Calculated properties

half-Heusler TiNiSn (space group F-43m), neutral Ni interstitial, 24-atom cell by PBEsol => calculated energy separation between the highest filled and lowest empty states 0.000 eV
AlBAs2 (space group P-4m2), neutral As-on-Al antisite, 32-atom cell by PBE => calculated energy separation between the highest filled and lowest empty states 0.000 eV
Ge7Si (space group R3m) by optB88-vdW => calculated energy separation between the highest filled and lowest empty states 0.194 eV
Ba2SrHf3O9 (space group Cmmm), N substituting for O (site 4 of 4), 1 in 18 by HSEsol => calculated energy separation between the highest filled and lowest empty states 2.263 eV, total spin magnetic moment of the cell 1 μ_B, largest local magnetic moment (spin contribution) 0.659 μ_B